Calculated properties

* AlSc3Y2N6 (Cm): PBE hole mass (harmonic mean over directions) 0.591 m_e
* SnSSe (Cm): PBE+D3 hole mass (harmonic mean over directions) 0.627 m_e
* SiO2 (I4_1/amd): PBEsol (remark: doubtful) hole mass (harmonic mean over directions) 2.507 m_e
* AgCuLiTeS3I (P1): PBE hole mass (harmonic mean over directions) 0.674 m_e, shear modulus (Hill average) 9.70 GPa, Young's modulus (Hill average) 26.37 GPa, highest zone-centre vibration of the computed cell 325.1 cm⁻¹, energy of mixing from Li2CuTeS3I and CuAg2TeS3I in the Cm structure 0.221 meV/atom
* InAlNa2Si4O12 (C2): PBE hole mass (harmonic mean over directions) 2.729 m_e, shear modulus (Hill average) 60.67 GPa, Young's modulus (Hill average) 152.7 GPa, highest zone-centre vibration of the computed cell 1015 cm⁻¹, energy of mixing from NaInSi2O6 and NaAlSi2O6 in the C2/c structure 10.15 meV/atom, Poisson's ratio (Hill average) 0.259
* ordered PbSe0.5Te0.5 (R-3m): PBEsol hole mass (harmonic mean over directions) 0.103 m_e
* HfGeSi4N8 (Pm): GFN1-xTB (tight binding) (remark: doubtful) hole mass (harmonic mean over directions) 2.449 m_e
* CuAgCl2 (P3m1): PBE hole mass (harmonic mean over directions) 0.833 m_e, shear modulus (Hill average) 6.14 GPa, Young's modulus (Hill average) 17.42 GPa, elastic constant C11 40.26 GPa, elastic constant C12 28.57 GPa
* ordered In0.5Ga0.5Se (R3m): PBE+D3(BJ) hole mass (harmonic mean over directions) 0.121 m_e
* Zn2Mg2SiGeO8 (Imm2): PBEsol hole mass (harmonic mean over directions) 1.164 m_e, energy of mixing from MgZnSiO4 and MgZnGeO4 in the Imma structure 3.768 meV/atom
* BiSbTe3 (P2/m), two-dimensional crystal, 2 layers: PBE+D3(BJ) hole mass (harmonic mean over directions) 0.196 m_e
* 2H-WSSe (P63mc): r2SCAN+D3(BJ) hole mass (harmonic mean over directions) 0.715 m_e
* Pb6TeSe2S3 (C2/m): LDA (remark: doubtful: the gap is so narrow that the bands may be inverted) hole mass (harmonic mean over directions) 0.099 m_e
* Bi2Sb6SeS11 (Pm): rev-vdW-DF2 (remark: doubtful: the gap is so narrow that the bands may be inverted) hole mass (harmonic mean over directions) 0.404 m_e
* 24H-CdI2, two-dimensional crystal, 2 layers: r2SCAN+D3(BJ) hole mass (harmonic mean over directions) 0.647 m_e
* ordered ThSe1.5S1.5 (Pm): r2SCAN+D3(BJ) hole mass (harmonic mean over directions) 1.129 m_e, shear modulus (Hill average) 16.88 GPa, Young's modulus (Hill average) 43.10 GPa, energy of mixing from ThSe3 and ThS3 in the P21/m structure 12.65 meV/atom, Poisson's ratio (Hill average) 0.276